Calculated properties

a free-standing (111) film of 6 cation layers cut from polar orthorhombic (Pca21) HfO2, polar axis c, 1×2 cell, with 2 × (OH⁻ added on the positive face and H⁺ added on the negative face), doped with 2 Y for Hf and 1 O vacancy per 90 Å² cell, dopants in the middle layers
functional: r²SCAN+rVV10
remark: not checked against measurements
mean effective co-ordination number of yttrium: 7.15
mean distance from Y to its bonded neighbours: 2.318 angstrom
mean QTAIM charge of Y: 2.25 e
closest Y···Y contact distance: 3.64 angstrom
d_min(Y–V_O): 3.45 angstrom
mean Δ(bond vector) far from dopants: 0.03 angstrom

a free-standing (-111) film of 6 cation layers cut from monoclinic (P21/c) ZrO2, 2×1 cell, bare, doped with 2 Y for Zr and 1 O vacancy per 89 Å² cell, dopants in the outermost cation layer
functional: r²SCAN+rVV10
remark: not checked against measurements
mean effective co-ordination number of yttrium: 5.4
mean distance from Y to its bonded neighbours: 2.256 angstrom
mean QTAIM charge of Y: 2.24 e
closest Y···Y contact distance: 3.93 angstrom
d_min(Y–V_O): 2.20 angstrom
mean Δ(bond vector) far from dopants: 0.00 angstrom